Formula & Symmetry & Functional & Result \\
\hline
orthorhombic Ag₂GeS₂Te & #44 & PET-OMat-S (machine-learned potential) & Voigt–Reuss–Hill shear modulus 15.48 GPa; Hill Young's modulus EH 41.67 GPa; Poisson's ratio (Hill) 0.346; polycrystalline P-wave velocity 3.578 km s⁻¹; S-wave velocity of the polycrystalline material 1.738 km s⁻¹; θD from elastic constants 196.4 K \\
orthorhombic Rb₂PdF₃Br & #38 & DFT (r2SCAN) & Voigt–Reuss–Hill shear modulus 9.87 GPa; Hill Young's modulus EH 25.62 GPa; Poisson's ratio (Hill) 0.298; polycrystalline P-wave velocity 2.805 km s⁻¹; S-wave velocity of the polycrystalline material 1.506 km s⁻¹ \\
half-Heusler HfIrBi & #216 & DFT (LDA) & Voigt–Reuss–Hill shear modulus 62.78 GPa; Hill Young's modulus EH 166.7 GPa; single-crystal elastic constant C11 245.6 GPa; single-crystal elastic constant C12 119.1 GPa; single-crystal elastic constant C44 62.46 GPa; Poisson's ratio (Hill) 0.328 \\
tetragonal BAl₃Sb₄ & #115 & DFT-PBEsol & Voigt–Reuss–Hill shear modulus 32.80 GPa; Hill Young's modulus EH 83.54 GPa; single-crystal elastic constant C11 108.5 GPa; single-crystal elastic constant C12 26.85 GPa; single-crystal elastic constant C13 45.17 GPa; single-crystal elastic constant C33 102.7 GPa \\
tetragonal NiLi₃ & #123 & PET-OMat-S (machine-learned potential) & Voigt–Reuss–Hill shear modulus 8.83 GPa; Hill Young's modulus EH 24.11 GPa; single-crystal elastic constant C11 61.95 GPa; single-crystal elastic constant C12 8.69 GPa; single-crystal elastic constant C13 21.34 GPa; single-crystal elastic constant C33 41.19 GPa \\
tetragonal YAu₄Ag₂ & #139 & PET-MAD-S 1.6 (machine-learned potential) & Voigt–Reuss–Hill shear modulus 25.31 GPa; Hill Young's modulus EH 70.47 GPa; single-crystal elastic constant C11 145.3 GPa; single-crystal elastic constant C12 99.85 GPa; single-crystal elastic constant C13 78.45 GPa; single-crystal elastic constant C33 177.4 GPa \\
triclinic Cs₂KLa₃Te₅Se & #1 & PET-MAD-S 1.6 (machine-learned potential) & Voigt–Reuss–Hill shear modulus 15.98 GPa; Hill Young's modulus EH 40.13 GPa; highest Γ-point phonon frequency of the simulation cell 136.9 cm⁻¹; mixing enthalpy with respect to C2/m Cs₂KLa₃Te₆ and C2/m Cs₂KLa₃Se₆ 2.725 meV/atom; Poisson's ratio (Hill) 0.256; polycrystalline P-wave velocity 3.165 km s⁻¹ \\
cubic Y₆SnGeC₂ & #225 & PET-OMat-S (machine-learned potential) & Voigt–Reuss–Hill shear modulus 62.82 GPa; Hill Young's modulus EH 149.8 GPa; highest Γ-point phonon frequency of the simulation cell 479.9 cm⁻¹; mixing enthalpy with respect to Pm3̄m Y₃SnC and Pm3̄m Y₃GeC 2.978 meV/atom; Poisson's ratio (Hill) 0.192; polycrystalline P-wave velocity 5.506 km s⁻¹ \\
In2Ga2Sb3As & P4mm & PET-OMAD-S (machine-learned potential) & Voigt–Reuss–Hill shear modulus 15.79 GPa; Hill Young's modulus EH 42.44 GPa; highest Γ-point phonon frequency of the simulation cell 179.3 cm⁻¹; Poisson's ratio (Hill) 0.344; polycrystalline P-wave velocity 3.103 km s⁻¹; S-wave velocity of the polycrystalline material 1.513 km s⁻¹ \\
monoclinic HfW₂MoSi₄ & #6 & MACE-MPA-0 (machine-learned potential) & Voigt–Reuss–Hill shear modulus 78.04 GPa; Hill Young's modulus EH 207.6 GPa; Poisson's ratio (Hill) 0.330; polycrystalline P-wave velocity 5.415 km s⁻¹; S-wave velocity of the polycrystalline material 2.727 km s⁻¹; θD from elastic constants 369.8 K \\
rhombohedral CoZnSn₂O₆ & #146 & SevenNet-l3i5 (machine-learned potential) & Voigt–Reuss–Hill shear modulus 37.25 GPa; Hill Young's modulus EH 102.5 GPa; single-crystal elastic constant C11 241.7 GPa; single-crystal elastic constant C12 127.9 GPa; single-crystal elastic constant C13 84.95 GPa; single-crystal elastic constant C33 181.1 GPa \\
Zr2Ti2PbSn & I4mm & MACE-MPA-0 (machine-learned potential) & Voigt–Reuss–Hill shear modulus 48.66 GPa; Hill Young's modulus EH 126.6 GPa; single-crystal elastic constant C11 128.8 GPa; single-crystal elastic constant C12 82.02 GPa; single-crystal elastic constant C13 91.32 GPa; single-crystal elastic constant C33 185.2 GPa \\
hexagonal Pd₃Cu₂In & #187 & PET-OMat-S (machine-learned potential) & Voigt–Reuss–Hill shear modulus 37.41 GPa; Hill Young's modulus EH 101.9 GPa; single-crystal elastic constant C11 160.1 GPa; single-crystal elastic constant C12 106.3 GPa; single-crystal elastic constant C13 93.57 GPa; single-crystal elastic constant C33 204.9 GPa \\
cubic TiCoRhCu & #216 & MACE-MPA-0 (machine-learned potential) & Voigt–Reuss–Hill shear modulus 45.91 GPa; Hill Young's modulus EH 127.4 GPa; single-crystal elastic constant C11 209.6 GPa; single-crystal elastic constant C12 177.1 GPa; single-crystal elastic constant C44 89.05 GPa; Poisson's ratio (Hill) 0.387 \\
tetragonal Sc₂Pt₂BiSb & #115 & DFT-PBEsol & Voigt–Reuss–Hill shear modulus 52.42 GPa; Hill Young's modulus EH 136.9 GPa; highest Γ-point phonon frequency of the simulation cell 248.2 cm⁻¹; mixing enthalpy with respect to F4̄3m ScPtSb and F4̄3m ScPtBi 1.859 meV/atom; Poisson's ratio (Hill) 0.306; polycrystalline P-wave velocity 4.253 km s⁻¹ \\
trigonal Ga₆PAs₅ & #156 & PET-MAD-S 1.6+D3(BJ) (machine-learned potential) & Voigt–Reuss–Hill shear modulus 42.60 GPa; Hill Young's modulus EH 105.9 GPa; single-crystal elastic constant C11 131.0 GPa; single-crystal elastic constant C12 45.27 GPa; single-crystal elastic constant C13 27.65 GPa; single-crystal elastic constant C33 154.8 GPa \\
orthorhombic ZrIrPtAu & #47 & PET-OMat-S (machine-learned potential) & Voigt–Reuss–Hill shear modulus 87.95 GPa; Hill Young's modulus EH 230.8 GPa; Poisson's ratio (Hill) 0.312; polycrystalline P-wave velocity 4.390 km s⁻¹; S-wave velocity of the polycrystalline material 2.295 km s⁻¹; θD from elastic constants 298.5 K \\
tetragonal BeZn₄S₅ & #119 & PET-MAD-S 1.6 (machine-learned potential) & Voigt–Reuss–Hill shear modulus 39.24 GPa; Hill Young's modulus EH 101.1 GPa; single-crystal elastic constant C11 140.4 GPa; single-crystal elastic constant C12 33.54 GPa; single-crystal elastic constant C13 63.26 GPa; single-crystal elastic constant C33 114.5 GPa \\
triclinic ordered InTe₀.₅S₂.₅ & #1 & PET-OMAD-S (machine-learned potential) & Voigt–Reuss–Hill shear modulus 10.27 GPa; Hill Young's modulus EH 26.21 GPa; Poisson's ratio (Hill) 0.276; polycrystalline P-wave velocity 2.913 km s⁻¹; S-wave velocity of the polycrystalline material 1.621 km s⁻¹; θD from elastic constants 178.1 K \\
tetragonal BaSr₃Cu₂O₄Se₂ & #107 & SevenNet-0 (machine-learned potential) & Voigt–Reuss–Hill shear modulus 29.66 GPa; Hill Young's modulus EH 77.38 GPa; highest Γ-point phonon frequency of the simulation cell 475.5 cm⁻¹; mixing enthalpy with respect to P4/mmm Ba₂CuO₂Se and P4/mmm Sr₂CuO₂Se 6.262 meV/atom; Poisson's ratio (Hill) 0.304; polycrystalline P-wave velocity 4.393 km s⁻¹ \\
tetragonal Co₄Al₃GaGe₄ & #107 & PET-OMat-S (machine-learned potential) & Voigt–Reuss–Hill shear modulus 61.08 GPa; Hill Young's modulus EH 156.2 GPa; single-crystal elastic constant C11 176.4 GPa; single-crystal elastic constant C12 65.35 GPa; single-crystal elastic constant C13 83.23 GPa; single-crystal elastic constant C33 271.0 GPa \\
rhombohedral ScVO₃ & #161 & MACE-MPA-0 (machine-learned potential) & Voigt–Reuss–Hill shear modulus 71.17 GPa; Hill Young's modulus EH 188.7 GPa; highest Γ-point phonon frequency of the simulation cell 689.3 cm⁻¹; mixing enthalpy with respect to R3̄c V₂O₃ and R3̄c Sc₂O₃ -1.183 meV/atom; Poisson's ratio (Hill) 0.325; polycrystalline P-wave velocity 8.062 km s⁻¹ \\
cubic NaCaBi & #216 & PET-OMat-S (machine-learned potential) & Voigt–Reuss–Hill shear modulus 14.02 GPa; Hill Young's modulus EH 35.13 GPa; single-crystal elastic constant C11 42.46 GPa; single-crystal elastic constant C12 14.26 GPa; single-crystal elastic constant C44 13.97 GPa; Poisson's ratio (Hill) 0.253 \\
BeMgSn2As4 & I-42m & BEEF-vdW & Voigt–Reuss–Hill shear modulus 29.99 GPa; Hill Young's modulus EH 75.53 GPa; single-crystal elastic constant C11 83.99 GPa; single-crystal elastic constant C12 37.45 GPa; single-crystal elastic constant C13 39.27 GPa; single-crystal elastic constant C33 71.53 GPa \\
orthorhombic Au₂SiSe₃ & #36 & PET-OMAD-S (machine-learned potential) & Voigt–Reuss–Hill shear modulus 9.54 GPa; Hill Young's modulus EH 24.25 GPa; Poisson's ratio (Hill) 0.271; polycrystalline P-wave velocity 2.030 km s⁻¹; S-wave velocity of the polycrystalline material 1.138 km s⁻¹; θD from elastic constants 129.4 K \\
tetragonal ordered In₀.₈Al₀.₂As & #82 & MACE-MPA-0 (machine-learned potential) & Voigt–Reuss–Hill shear modulus 23.21 GPa; Hill Young's modulus EH 61.28 GPa; single-crystal elastic constant C11 81.71 GPa; single-crystal elastic constant C12 40.73 GPa; single-crystal elastic constant C13 48.03 GPa; single-crystal elastic constant C33 74.60 GPa \\
monoclinic Al₄NP₂As & #6 & PET-MAD-S 1.6 (machine-learned potential) & Voigt–Reuss–Hill shear modulus 54.12 GPa; Hill Young's modulus EH 136.1 GPa; Poisson's ratio (Hill) 0.257; empirical Vickers hardness estimate 8.172 GPa; polycrystalline P-wave velocity 7.463 km s⁻¹; S-wave velocity of the polycrystalline material 4.266 km s⁻¹ \\
orthorhombic Ga₃AlSb₂As₂ & #25 & DFT-PBEsol & Voigt–Reuss–Hill shear modulus 33.46 GPa; Hill Young's modulus EH 84.38 GPa; Poisson's ratio (Hill) 0.261; empirical Vickers hardness estimate 5.052 GPa; polycrystalline P-wave velocity 4.504 km s⁻¹; S-wave velocity of the polycrystalline material 2.562 km s⁻¹ \\
trigonal BaCdO₂ & #152 & DFT-PBEsol & Voigt–Reuss–Hill shear modulus 17.46 GPa; Hill Young's modulus EH 48.66 GPa; single-crystal elastic constant C11 105.7 GPa; single-crystal elastic constant C12 74.97 GPa; single-crystal elastic constant C13 57.47 GPa; single-crystal elastic constant C33 96.52 GPa \\
tetragonal Sr₂ScO₄ & #139 & DFT-PBEsol & Voigt–Reuss–Hill shear modulus 51.23 GPa; Hill Young's modulus EH 132.9 GPa; single-crystal elastic constant C11 207.6 GPa; single-crystal elastic constant C12 39.22 GPa; single-crystal elastic constant C13 70.72 GPa; single-crystal elastic constant C33 211.9 GPa \\
Ga2STe2 & Imm2 & PET-OMAD-S (machine-learned potential) & Voigt–Reuss–Hill shear modulus 17.84 GPa; Hill Young's modulus EH 43.22 GPa; Poisson's ratio (Hill) 0.211; polycrystalline P-wave velocity 3.086 km s⁻¹; S-wave velocity of the polycrystalline material 1.867 km s⁻¹; θD from elastic constants 203.1 K \\
monoclinic CsRbLi₂Sn₂S₄ & #8 & MACE-MPA-0 (machine-learned potential) & Voigt–Reuss–Hill shear modulus 4.44 GPa; Hill Young's modulus EH 12.03 GPa; Poisson's ratio (Hill) 0.356; polycrystalline P-wave velocity 2.444 km s⁻¹; S-wave velocity of the polycrystalline material 1.157 km s⁻¹; θD from elastic constants 124.8 K \\